Computed values

GGA-PBEsol run on N adatom on Zr(0001) finished: hcp-site energy referenced to the fcc site = 0.015 eV
HSE06 on r2SCAN geometries run on amorphous gallium zinc oxide with an atomic Ga:Zn ratio of 1:1, H atom (of a hydroxyl; nearest O at 0.971 and 2.16 Å; its O has Ga at 1.85 Å (which has 4 O), Zn at 1.97 Å (4 O)) at interstitial H (charge +1; as a hydroxyl; nearest metals Ga at 2.4 Å, Zn at 2.6 Å, Ga at 2.7 Å, Zn at 2.9 Å and Ga at 3.1 Å) (remark: such values missed their lab check, which had only other elements; a learned potential made the glass) finished: ²H quadrupolar coupling constant (C_Q) = 0.278 MHz, ηQ = 0.06
r²SCAN run on silicon carbide (space group P6₃mc, #186), substitutional P on the C site at the C-core 30° Shockley partial in the basal plane, 4H polytype, Burgers vector 1/3⟨1-100⟩, line along ⟨11-20⟩, glide plane (0001), core structure: glide set, with its core atoms paired along the line, one defect per 12.3 Å of line finished: dNN(P) at the dislocation core, q = +1 = 1.87 Å, q_Löwdin(P) at the dislocation core, defect charge q = +1 = 0.27 e, distance of the lowest-energy site from the dislocation core centre, charge state +1 = 0.5 Å, excess Voronoi volume of its most stable site in the clean dislocation core, for charge state +1 = -3.6 %
LAK on r2SCAN geometries run on ZnTe (F-43m) at a substitutional N doping level of 5.6×10²⁰ cm⁻³ (Te-site dopant fraction x = 3.12%), neutral dopant repeated periodically, cell clamped at the dopant-free r2SCAN+rVV10 lattice, SO coupling ignored (remark: the same calculation in HSE06 missed its lab check) finished: calculated shift in bandgap energy from the undoped to the doped crystal (host-like band edges) = -0.511 eV
HISS run on tetragonal germania, point defect Ni_Ge, net magnetization 1 μB (q = -1), 2 μB (q = -2) (remark: such values missed their lab check) finished: vertical emission energy for recombination of a conduction band electron with the defect in charge state -1 = 1.30 eV, vertical excitation energy from the defect level to the CBM, initial charge state -2 = 3.69 eV, Eem^vert (h⁺ capture, initial q = -2) = 1.35 eV, Franck-Condon photoionization energy for hole release from charge -1 = 3.74 eV
RPBE run on nickel trialuminide (space group Pnma, #62), D0_11 (Fe3C-type), axes ordered c < a < b, relaxed shear in the (010)[100] system finished: shear stress based on instantaneous area at a shear strain γ of 1.4% = 0.89 GPa, shear stress based on instantaneous area at a shear strain γ of 3.5% = 2.21 GPa, shear stress based on instantaneous area at a shear strain γ of 7% = 4.41 GPa, shear stress based on instantaneous area at a shear strain γ of 10.5% = 6.53 GPa, shear stress based on instantaneous area at a shear strain γ of 14% = 8.05 GPa, shear stress based on instantaneous area at a shear strain γ of 17.5% = 8.95 GPa
r²SCAN run on bixbyite yttria, Ge_Y-Si_Y associate, charge +2, C1 symmetry, local vibrational mode: the 4th highest of 4 found about its light atoms (remark: its lab check passed, but had no case like this) finished: mode frequency (harmonic) = 729 cm^-1, harmonic LVM frequency ω with ³⁰Si instead of ²⁸Si as the defect Si atom = 725 cm^-1
GGA-PBEsol run on C-type scandia, migration of the F_O–v_O pair, path: the lowest for long-range travel, charge +3 (remark: the pair may not be bound; a rival form or path lies close; not checked against measurements) finished: ΔVm (> 0 if the migration barrier rises under compression) = 3.4 Å3, dE_m/dε for in-plane biaxial strain, (001) plane (ε > 0 in tension, min. over orientations) = -82 meV/%, maximum ∂Em/∂ε_biax over orientations, (001) plane, tensile strain positive = -14 meV/%, lower limit over orientations of the slope of hopping barrier versus tensile strain, uniaxial loading along [110] = -46 meV/%, highest change in migration barrier per unit tensile strain over all orientations, uniaxial stress along [110] = 19 meV/%